DFT results

HSE06 predicts that AgPtLa₂Mg₄ (space group Amm2, no. 38) has a theoretical VBM–CBM gap of 0.00 eV.

HSE06 gives CuMg₂F₈ (space group C2/m, no. 12) a theoretical VBM–CBM gap of 1.47 eV.

HSE06 predicts that Sn₂BaO₃ (space group C2/c, no. 15) (at 1 GPa) has a theoretical VBM–CBM gap of 1.70 eV.

HSE06@PBE gives MgSnO2 (space group Pmn21) (on the lattice of CdSnO2) a theoretical VBM–CBM gap of 2.95 eV.

BLYP predicts that HfFe6Ge6 (space group P6/mmm) (-2.4% biaxial strain in the (10-10) plane, other dimensions held) has a theoretical VBM–CBM gap of 0.00 eV.

LDA predicts that InGaAl4N2P4 (space group Cm) has a theoretical VBM–CBM gap of 0.58 eV.

HSE06 gives Ta5W4Al (space group P4/mmm) a theoretical VBM–CBM gap of 0.00 eV.

GW (G0W0@HSE06) predicts that carbon disulfide (space group P4₂/mnm, no. 136) has a theoretical VBM–CBM gap of 5.70 eV.